Computed values

[HSE06] V_Al near the SiO2/Al0.25Ga0.75N interface on the polar faces of Al0.25Ga0.75N, 5.8 Å into the Al0.25Ga0.75N from interface 1, the metal face, (0001), of Al0.25Ga0.75N against SiO2, at a site bonded to 4 N (remark: one site in one model; not converged with the cell's size; this method missed its lab check; includes rebonding): defect transition level above the valence band of Al0.25Ga0.75N for charge -1 → -2, without lattice relaxation after the transition = 2.62 eV, Franck-Condon shift in the final state of the -1 → -2 charge transition = 0.75 eV, defect transition level above the valence band of Al0.25Ga0.75N for charge -2 → -1, without lattice relaxation after the transition = 1.32 eV, Franck-Condon shift in the final state of the -2 → -1 charge transition = 0.56 eV, ΔQ (-1/-2) = 12.5 amu^½ Å
[HSE06] V_N near the Si3N4/Al0.25Ga0.75N interface on the polar faces of Al0.25Ga0.75N, 5.0 Å into the amorphous Si3N4 from interface 1, the metal face, (0001), of Al0.25Ga0.75N against Si3N4, at a site bonded to 3 Si (remark: one site in one model; includes a wider rearrangement of the stack; this method missed its lab check): defect transition level above the valence band of Al0.25Ga0.75N for charge +1 → 0, without lattice relaxation after the transition = 3.91 eV, Franck-Condon shift in the final state of the +1 → 0 charge transition = 1.29 eV, defect transition level above the valence band of Al0.25Ga0.75N for charge 0 → +1, without lattice relaxation after the transition = 1.55 eV, Franck-Condon shift in the final state of the 0 → +1 charge transition = 1.07 eV, ΔQ (+1/0) = 3.0 amu^½ Å